Computed values

1. tetragonal Pt2 Rh1 Sc1 [No. 123], W-for-Sc substitution, 1 of 8 replaced: LDA density of states within about 0.4 eV of the Fermi level 0.728 states/eV per atom